Simulation summary

r2SCAN-D4//PBE0-D3(BJ) gives the gas-phase reaction Co(MeCp)(CO)2 + H2 → CoH(CO)2 + MeCpH (remark: not checked against measurements; the saddle lies below the separated products; the products need a change of spin; oxidative addition wasn't searched) a one-step barrier height in enthalpy at 298 K with respect to the free reactants of 191.8 kJ/mol.